formula & space group & system & functional & computed band gap [eV] \\
\hline
MgI2O6 & P3 & +0.8% biaxial strain in the (0001) plane & HSE06@PBE & 4.6 \\